Simulation summary

Formula & Symmetry & System & Functional & Remark & Result \\
\hline
RbSc$_{2}$F$_{7}$ & Cmmm & - & PBEsol & - & average volume per atom 14 A^3/atom \\
Sr$_{2}$OTe & P4/nmm & - & MACE-MPA-0 (machine-learned potential) & without LO-TO splitting & maximum zone-center phonon frequency (no LO-TO splitting) 367 cm-1 \\
ordered Hf$_{0.25}$Zr$_{0.25}$Ti$_{0.5}$N & Pmm2 & - & PBEsol & - & E$_{f}$ -1.8 eV atom⁻¹ \\
HfSn$_{2}$S$_{4}$Se$_{2}$ & P$\bar{3}$m1 & - & r2SCAN+rVV10 & - & average volume per atom 24 A^3/atom \\
ordered Ga$_{1.5}$Al$_{0.5}$PN & Cmm2 & - & r2SCAN & - & D$_{calc}$ 4.425 g/cm3; nearest-neighbor distance averaged over all atoms 2.073 Å; unit cell dimension a 7.017 Å; b-axis length 7.059 Å; unit-cell parameter c 4.942 Å; average distance from the N site to its 4 nearest neighbors 2.032 Å \\
NaRb$_{2}$TlF$_{6}$ & R$\bar{3}$ & -2.25% biaxial strain parallel to (0001), zero out-of-plane strain & r2SCAN & - & static dielectric constant ε$_{0}$ 8 \\
Sc$_{2}$BN$_{3}$ & C2/m & - & BEEF-vdW & - & average volume per atom 11 A^3/atom \\
rhombohedral perovskite LaGaO$_{3}$ & - & uniaxial strain ∥ [0001]: -3% & r2SCAN & without LO-TO splitting & maximum zone-center phonon frequency (no LO-TO splitting) 731 cm-1 \\
AgCuGa$_{2}$ & Pmm2 & - & PBEsol & - & average volume per atom 15 A^3/atom \\
BaSrLa4Ca2O10 & I422 & - & PBEsol & without LO-TO splitting & maximum zone-center phonon frequency (no LO-TO splitting) 610 cm-1 \\
Y$_{2}$VPO$_{8}$ & I$\bar{4}$m2 & - & LDA & - & average volume per atom 12 A^3/atom \\
In4NP3 & R3m & +3% biaxial strain in the (0001) plane & HSE06 & - & total energy per atom referenced to zero strain 18.53 meV atom⁻¹; average in-plane stress (tensile positive) 4.147 GPa \\
FrNa2AsSe4 & I-42m & - & PBEsol & - & elastic stiffness coefficient c$_{33}$ 22.87 GPa; elastic stiffness coefficient c$_{44}$ 3.77 GPa; ν$_{VRH}$ 0.349; longitudinal sound speed in the polycrystalline material 2.559 km s⁻¹; polycrystalline shear wave velocity 1.233 km s⁻¹; Θ$_{D}$ (elastic) 130.0 K \\
WHf3O8 & P-6m2 & - & r2SCAN+rVV10 & - & average volume per atom 12 A^3/atom \\
YInSe$_{3}$ & R3m & - & HSE06+D3(BJ) & - & calculated direct band gap 1.564 eV; hole conductivity effective mass (directional harmonic mean) 0.581 mₑ \\
Mo$_{2}$Ag$_{2}$Cu & I4mm & pressure: 12 GPa & EAM (force field) & doubtful: it relaxed to a cell whose proportions differ from the given one's by over 8%; without LO-TO splitting & maximum zone-center phonon frequency (no LO-TO splitting) 247 cm-1 \\